Calculated properties

Q: What does r2SCAN give for rhombohedral SnCoO3 (R-3)?
A: The volume is 11.3 Å³/atom.